DFT results

compound  case  method  remark  result
amorphous SiO2 with a methylated surface, used as a model of SiOCH, having 2.8 Si-CH3 and 1.4 OH per square nanometer  reaction OH* + PhPO3H2 → C6H6O3P* + H2O (PhPO3H2 = phenylphosphonic acid), 1.45 nm² supercell  r²SCAN+rVV10  one patch of a glass that a learned potential made; the slab may have a lower form  Bader charge of the reacting Si atom at the transition state 3.36 e; Bader charge of the reacting H atom at the transition state 0.66 e
β-Si3N4(0001) (NH2: 6.0 nm⁻², NH: 6.0 nm⁻²)  etch step (*N)2(*NH)SiF + PF5(g) → (*N)2SiF2···*NH(PF4) (PF5 adding across the Si-N back bond (to *NH)), 1.50 nm² surface cell  r²SCAN+rVV10  other bonds change too; the saddle covers only a later part of the step; charges from the smooth valence density  Bader charge of the reacting Si atom at the transition state 3.15 e; Bader charge of the reacting N atom at the transition state -1.86 e; Bader charge of the reacting P atom at the transition state 3.73 e; Bader charge of the reacting F atom at the transition state -0.85 e